{"formula": "TaCl/Al3Ta(110) (Al-terminated)", "xc": "rev-vdW-DF2", "closest Ta(ads)–Al(surf) contact [Å]": 2.64, "r(Ta–Cl) within the adsorbate [Å]": 2.28}